Calculated properties

At the r²SCAN+rVV10 level, BiAlSe (space group P21/m) (evaluated at temperature T = 300 K) shows an ω at 50% κph accumulation (100 nm grains) of 45 1/cm and an ω at 90% κph accumulation (100 nm grains) of 156 1/cm.
According to r2SCAN, Ca4Bi2O9 (space group P-3c1) (evaluated at temperature T = 600 K) has an ω at 50% κph accumulation (100 nm grains) of 55 1/cm and an ω at 90% κph accumulation (100 nm grains) of 190 1/cm.
At the r²SCAN+rVV10 level, SnGe3S4 (space group Pm) (evaluated at temperature T = 600 K) shows an ω at 50% κph accumulation (100 nm grains) of 60 1/cm and an ω at 90% κph accumulation (100 nm grains) of 125 1/cm.
At the r²SCAN+U level, Ti2V4O9 (space group P-3c1) (evaluated at temperature T = 600 K) shows an ω at 50% κph accumulation (100 nm grains) of 111 1/cm and an ω at 90% κph accumulation (100 nm grains) of 262 1/cm.
According to r2SCAN, BaAuO2 (space group C2/m) (evaluated at temperature T = 600 K) has an ω at 50% κph accumulation (100 nm grains) of 63 1/cm and an ω at 90% κph accumulation (100 nm grains) of 349 1/cm.
According to r2SCAN, Cu2ZnSiTeS3 (space group Cm) (at 300 K) has an ω at 50% κph accumulation (100 nm grains) of 46 1/cm and an ω at 90% κph accumulation (100 nm grains) of 88 1/cm.
According to r2SCAN, Cu4SnP10 (space group R3m) (evaluated at temperature T = 600 K) has an ω at 50% κph accumulation (100 nm grains) of 126 1/cm and an ω at 90% κph accumulation (100 nm grains) of 180 1/cm.
According to r2SCAN, BaSrBi2O6 (space group P21) (at 300 K) has an ω at 50% κph accumulation (100 nm grains) of 47 1/cm and an ω at 90% κph accumulation (100 nm grains) of 389 1/cm.
According to r2SCAN, orthorhombic Nd2S3 (evaluated at temperature T = 300 K) has an ω at 50% κph accumulation (100 nm grains) of 63 1/cm and an ω at 90% κph accumulation (100 nm grains) of 135 1/cm.
At the r²SCAN+rVV10 level, Sr2ZnAsP (space group Cmc21) (evaluated at temperature T = 300 K) shows an ω at 50% κph accumulation (100 nm grains) of 66 1/cm and an ω at 90% κph accumulation (100 nm grains) of 177 1/cm.
At the r²SCAN+U level, Cs2V4O9 (space group P42/m) (evaluated at temperature T = 600 K) shows an ω at 50% κph accumulation (100 nm grains) of 156 1/cm and an ω at 90% κph accumulation (100 nm grains) of 575 1/cm.
At the r²SCAN+rVV10 level, BaAgBiS3 (space group P21/m) (evaluated at temperature T = 300 K) shows an ω at 50% κph accumulation (100 nm grains) of 35 1/cm and an ω at 90% κph accumulation (100 nm grains) of 111 1/cm.